DFT results

Compound & Symmetry & System & Theory & Remark & Result \\
\hline
ordered Rb0.5K0.5MgH3 & P4/mmm, tetragonal & neutral vacant H site (site 2 of 3), 40-site supercell & LDA & - & total magnetization of the cell 1 μB; largest single-site spin moment (m_max) 0.036 μB \\
ordered MoS0.5Te1.5 & P-6m2, hexagonal & Nb replacing Mo (site 1 of 3), substitution level 1/12 & BEEF-vdW & doubtful & total magnetization of the cell 0.001 μB; largest single-site spin moment (m_max) 0.000 μB \\
InAlScYN4 & P2/m, monoclinic & neutral vacant Sc site, 32-site supercell & r²SCAN & - & total magnetization of the cell 3 μB; largest single-site spin moment (m_max) 0.315 μB \\
MoGe5N8 & Pm, monoclinic & middle one of the dopant pairs & r²SCAN & doubtful & total magnetization of the cell 2 μB \\
ordered In0.5Al0.5P0.5Sb0.5 & P1, triclinic & neutral vacant In site (site 2 of 4), 32-site supercell & r²SCAN & doubtful: the moment doesn't fit the electron count, so bands are partly filled on this k-mesh & total magnetization of the cell 1.899 μB; largest single-site spin moment (m_max) 0.313 μB \\
CuRb4Si2O7 & P-1, triclinic & neutral vacant Rb site (11-fold site), 28-site supercell & r²SCAN & doubtful & total magnetization of the cell 0.144 μB; largest single-site spin moment (m_max) 0.368 μB \\
NiTa2O6 & P42/mnm & Ag substituting for Ta, 25% Ag & r2SCAN+rVV10 & - & total magnetization of the cell 2 μB; largest single-site spin moment (m_max) 0.950 μB \\
SnSr2O4 & P42/ncm, tetragonal & vanadium replacing Sn, substitution level 1/4 & PBEsol+SOC & - & total magnetization of the cell 1.001 μB; largest single-site spin moment (m_max) 0.931 μB; magnitude of the largest atomic orbital magnetic moment 0.055 μB \\
IrY6O12 & R-3, rhombohedral & Lu replacing Y, substitution level 1/12 & PBEsol & - & total magnetization of the cell 6 μB; largest single-site spin moment (m_max) 1.131 μB \\
HfV2O7 & Pa-3 & In substituting for V, 1 in 8 & MVS & - & total magnetization of the cell 1.982 μB; largest single-site spin moment (m_max) 0.451 μB \\
ZrBi2SrO6 & R3, rhombohedral & Ge replacing Bi (site 2 of 2), substitution level 1/8 & LDA & - & total magnetization of the cell 0.998 μB; largest single-site spin moment (m_max) 0.284 μB \\
Bi2Ba4O & P21/m, monoclinic & neutral vacant Bi site (11-fold site), 28-site supercell & PBEsol+D3 & doubtful & total magnetization of the cell 0.000 μB; largest single-site spin moment (m_max) 0.000 μB \\
karrooite (Ti2MgO5) & Cmcm, orthorhombic & In replacing Mg, substitution level 1/6 & LDA & doubtful: the moment doesn't fit the electron count, so bands are partly filled on this k-mesh & total magnetization of the cell 0.625 μB; largest single-site spin moment (m_max) 0.067 μB \\
TiSn2O4 & P42/mbc, tetragonal & As replacing Sn, substitution level 1/8 & r²SCAN & doubtful & total magnetization of the cell 1 μB \\
Zn2CdS3 & Imm2, orthorhombic & neutral vacant Zn site, 30-site supercell & PBEsol & doubtful: the moment doesn't fit the electron count, so bands are partly filled on this k-mesh & total magnetization of the cell 0.626 μB; largest single-site spin moment (m_max) 0.090 μB \\
ordered Sn0.25Ge0.75O2 & C2, monoclinic & B replacing Ge (site 2 of 2), substitution level 1/6 & r2SCAN+D3(BJ)-ATM & - & total magnetization of the cell 1 μB; largest single-site spin moment (m_max) 0.359 μB \\
ZnNiCoTi & F-43m, cubic & Ir replacing Co, substitution level 1/8 & PBEsol & doubtful & total magnetization of the cell 0.666 μB; largest single-site spin moment (m_max) 0.162 μB \\
In7Te10 & R32, rhombohedral & Al replacing Te (site 3 of 5), substitution level 1/20 & r2SCAN+rVV10 & - & total magnetization of the cell 1 μB; largest single-site spin moment (m_max) 0.303 μB \\
scheelite-type SrMoO4 & I41/a & Al substituting for Mo, 1 in 4 & AM05 & - & total magnetization of the cell 3 μB; largest single-site spin moment (m_max) 0.552 μB \\
HfSnS3Se & P3m1 & As substituting for S (site 4 of 6), 1 in 18 & rVV10 & - & total magnetization of the cell 0.936 μB; largest single-site spin moment (m_max) 0.243 μB \\
ZrSn2O6 & P-31m & Sc substituting for Zr, 1 in 6 & DSH & - & total magnetization of the cell 1 μB; largest single-site spin moment (m_max) 0.124 μB \\
SnTiBa2O6 & Amm2, orthorhombic & neutral interstitial Cu atom, 30-site supercell & r²SCAN & doubtful: the moment doesn't fit the electron count, so bands are partly filled on this k-mesh & total magnetization of the cell 0.750 μB; largest single-site spin moment (m_max) 0.275 μB \\
Nb2Ca2O7 & Fd-3m, cubic & Si replacing Nb, substitution level 1/8 & r²SCAN & - & total magnetization of the cell 1 μB; largest single-site spin moment (m_max) 0.208 μB \\
Mn2Sb2O7 & Fd-3m & F substituting for O (4-fold site), 1 in 28 & r2SCAN+rVV10 & not the ground state; doubtful: the moment doesn't fit the electron count, so bands are partly filled on this k-mesh & total magnetization of the cell 40.09 μB; largest single-site spin moment (m_max) 4.444 μB \\
ordered Mg0.4Cd0.6S & R3m, rhombohedral & Cu replacing Mg (site 1 of 2), substitution level 1/8 & r2SCAN+D4 & - & total magnetization of the cell 1 μB; largest single-site spin moment (m_max) 0.455 μB \\
low quartz (SiO2) & - & Li replacing Si, doped with 4.17% lithium & PBEsol & - & total magnetization of the cell 3 μB; largest single-site spin moment (m_max) 0.510 μB \\
scheelite HfGeO4 & - & Ir replacing Hf, substitution level 1/10 & BLYP & - & total magnetization of the cell 0.999 μB; largest single-site spin moment (m_max) 0.658 μB \\
Ga2BiSbO8 & Cmmm & neutral Ga vacancy, 48-atom cell & r²SCAN & - & total magnetization of the cell 3 μB; largest single-site spin moment (m_max) 0.762 μB \\
NiTeO2 & R-3m, rhombohedral & N replacing O, substitution level 1/16 & HSE06 & doubtful & total magnetization of the cell 2.664 μB \\
cubic MgO2 & - & Lu replacing Mg, substitution level 1/16 & LDA & - & total magnetization of the cell 1 μB; largest single-site spin moment (m_max) 0.056 μB \\
TiS3 & P21/m & Co substituting for Ti, 12.5% Co & rVV10 & doubtful: the moment doesn't fit the electron count, so bands are partly filled on this k-mesh & total magnetization of the cell 0.889 μB; largest single-site spin moment (m_max) 0.415 μB \\
Ca4LiB3N6 & Im-3m, cubic & Sb replacing Ca, doped with 12.5% antimony & LDA & doubtful & total magnetization of the cell 0.065 μB; largest single-site spin moment (m_max) 0.006 μB \\